First-principles data

Crystal	Case	Method	Remark	Result
Si(100)-(2×1), with one H on each dimer atom	Cu atom (in C5H7CuO2; bonded to 2 O, and to 2 Si of the surface) of the adsorbed product of the step Si-H* + Cu(acac)2 → Si-Cu(acac)* + Hacac, coverage 0.85 per nm²	r²SCAN ΔSCF on r²SCAN+rVV10 geometries	not checked against measurements; the product may have lower forms; less sure for a transition metal in a compound	core-level Cu 2p3/2 binding-energy shift (relative to Cu bonded to 2 O and 2 C in gaseous Cu(hfac)(vtms)) -2.23 eV; initial-state part of the Cu 2p3/2 shift (relative to Cu bonded to 2 O and 2 C in gaseous Cu(hfac)(vtms)) 0.03 eV; final-state (screening) part of the Cu 2p3/2 shift (relative to Cu bonded to 2 O and 2 C in gaseous Cu(hfac)(vtms)) -2.26 eV
clean Cu(111)	Cu atom (in C10H14CuO4; bonded to 2 O and C, and to 3 Cu of the surface) of the adsorbed product of the step Cu(acac)2 → Cu(acac)* + acac*, coverage 1.14 per nm²	r²SCAN ΔSCF on r²SCAN+rVV10 geometries	not checked against measurements; the product may have lower forms; less sure for a transition metal in a compound	core-level Cu 2p3/2 binding-energy shift (relative to Cu bonded to 2 O and 2 C in gaseous Cu(hfac)(vtms), after adding the adsorbate-free surface's work function) -2.96 eV; initial-state part of the Cu 2p3/2 shift (relative to Cu bonded to 2 O and 2 C in gaseous Cu(hfac)(vtms), after adding the adsorbate-free surface's work function) -0.43 eV; final-state (screening) part of the Cu 2p3/2 shift (relative to Cu bonded to 2 O and 2 C in gaseous Cu(hfac)(vtms), after adding the adsorbate-free surface's work function) -2.53 eV